Calculated properties

With optB88-vdW, we obtain for SnSiC₃ (R3̄m, rhombohedral) a density of states within about 0.2 eV of the Fermi level of 0.117 states/eV per atom. With PBEsol+SOC, we obtain for Fe₅Co (Cmmm, orthorhombic) a density of states within about 0.2 eV of the Fermi level of 0.653 states/eV per atom, a largest spin moment on one atom of 2.525 μB and a largest orbital moment on one atom, in size of 0.077 μB. With r²SCAN, we obtain for Ti₃HfIn₂ (P4/mmm, tetragonal) a density of states within about 0.2 eV of the Fermi level of 0.850 states/eV per atom, a Drude plasma energy (mean over directions) of 3.625 eV, a Drude plasma energy (in the basal plane) of 4.102 eV, a resistivity times mean free path, ρλ (mean over directions) of 13.75 10⁻¹⁶ Ω m² and a resistivity times mean free path, ρλ (in the basal plane) of 10.57 10⁻¹⁶ Ω m². Calculations on Cr₆PdPtN₂ (Fm3̄m, cubic) (shear strain of +6.75% between the [001] and [110] directions) with HSE12s yield a density of states within about 0.2 eV of the Fermi level of 0.333 states/eV per atom, a spin polarisation near the Fermi level of 20.98 % and a largest spin moment on one atom of 3.011 μB. Calculations on BaIrNiZn (R3m, rhombohedral) with HSE12+SOC yield a density of states within about 0.2 eV of the Fermi level of 0.415 states/eV per atom and a mean Fermi velocity of 5.806 10⁵ m/s. Calculations on Ba₂Li₃Ge (R3̄m, rhombohedral) (fixed Ba₂Mg₃Ge cell) with WC yield a density of states within about 0.2 eV of the Fermi level of 1.095 states/eV per atom. Calculations on Ti₅V (P6̄2m, hexagonal) with optB88-vdW yield a density of states within about 0.2 eV of the Fermi level of 1.580 states/eV per atom. With PBEsol, we obtain for ScZrCoZn (P4mm, tetragonal) (shear strain of +4.5% between the [001] and [100] directions) (remark: doubtful: two programs disagree under PBEsol) a density of states within about 0.2 eV of the Fermi level of 0.854 states/eV per atom and a largest spin moment on one atom of 0.608 μB.